Calculated properties

In₄SbTe₃ [I4/mmm, #139]
functional: r2SCAN+D3(BJ)-ATM+SOC
electronic DOS in a window of about ±0.4 eV centered on the Fermi energy: 0.340 states/eV per atom

Sr₂Mg₄SnGe₃ [P4̄m2, #115], v_{Mg}⁰ center (site 2 of 3), supercell of 30 atoms
functional: r2SCAN meta-GGA
electronic DOS in a window of about ±0.4 eV centered on the Fermi energy: 0.341 states/eV per atom

TaS₂ (tantalum(IV) sulfide), atomically thin sheet
functional: r2SCAN meta-GGA
remark: doubtful: the cell's symmetry or starting geometry may have kept it from a lower structure
electronic DOS in a window of about ±0.4 eV centered on the Fermi energy: 0.613 states/eV per atom

Zr₃TiSeTe₇ [P3m1, #156], Bi_{Te} center (site 6 of 7), 1 in every 21 substituted
functional: DFT-LDA
electronic DOS in a window of about ±0.4 eV centered on the Fermi energy: 0.516 states/eV per atom